First-principles data

Crystal; System; Method; Remark; Minimum optical phonon frequency ω_min at the Γ point (imaginary modes negative) [cm^-1]
t-ZrO₂; under biaxial strain of +1.2% in the (001) plane; rigid-ion Morse (force field); doubtful; 407.2